1. MoWS2Se2, Sb on the Se site (Sb_Se) (next to 2 Mo and 1 W) in a sheet, 1/12 substitution: HSE06 (remark: doubtful) work function 5.9 eV
2. PdScP (001) (space group Pnma), film thickness 11.2 Å: r2SCAN work function 3.1 eV
3. Sn2NiLa6 (111) (space group Fm-3m), film thickness 5.9 Å: HSE06 work function 2.8 eV
4. Ir2PdGa3 (space group P4/mmm), (110) surface, 8.2 Å film: v2-sregTM work function 4.9 eV
5. Zn6Ag5Au (010) (space group Cmmm), film thickness 13.1 Å: r2SCAN (remark: doubtful: the k-mesh, or the interpolation on it, may be too coarse) work function 4.5 eV
6. W3Nb (110) (space group Fm-3m), film thickness 4.5 Å: HSE12s+SOC work function 4.6 eV
7. half-Heusler BiNiZr (110), film thickness 6.6 Å: HSE06 work function 3.9 eV
8. CuNb5 (110) (space group P4/mmm), film thickness 9.3 Å: LDA work function 4.3 eV
9. In5Cu2Sr (001) (space group C2/m), film thickness 8.1 Å: r2SCAN+SOC work function 4.2 eV
10. Fe4Co3 (space group I4/mmm), (100) surface, 4.2 Å film: r2SCAN work function 3.8 eV
11. AlTi5Sb2 (101) (space group I4/mcm), film thickness 6.9 Å: HSE06 work function 3.8 eV
12. CoRh2Mo (100) (space group I4/mmm), film thickness 7.5 Å: PBEsol work function 4.8 eV
13. SnAg (100) (space group I4/m), film thickness 10.6 Å: HSE06 work function 4.2 eV
14. AuIr2Y3Mg3, (10-10)-oriented slab, slab thickness of about 13 Å, indexed in the ordered cell, Y atoms nearest the surface replaced with La: HSE12s work function 2.4 eV
15. Co4TiGe6, (100)-oriented slab, slab thickness of about 9 Å, indexed in the ordered cell, Co atoms nearest the surface replaced with Pd: HSE06 work function 4.6 eV
16. TaCo4Al5 (space group P4/mmm), (101) surface, 5.6 Å film: LDA work function 4.4 eV
17. Ni3Te2Se4 (space group C2/m), (110) surface, 10.8 Å film: SOGGA work function 5.1 eV
18. Ni8PtCo2 (100) (space group C2/m), film thickness 18.4 Å: HSE06 work function 4.0 eV
19. Ga5Sr (11-20) (space group P6/mmm), film thickness 6.8 Å: r2SCAN+SOC work function 3.6 eV
20. Zn2Mo3N (001) (space group P4132), film thickness 5.0 Å: r2SCAN+D3(BJ) work function 4.1 eV
21. ScMnRuSi2 (space group I-4m2), (100) surface, 5.8 Å film: HSEsol work function 4.4 eV
22. SrAgGe3 (space group I4mm), (100) surface, 9.1 Å film: r2SCAN work function 3.7 eV
23. SrMgPtGa2 (space group Imm2), (100) surface, 8.7 Å film: rev-vdW-DF2 work function 3.8 eV
24. CoAg2Ba2O2Se2 (100) (space group I4/mmm), film thickness 8.1 Å: r2SCAN (remark: doubtful: the cell isn't fully relaxed) work function 3.7 eV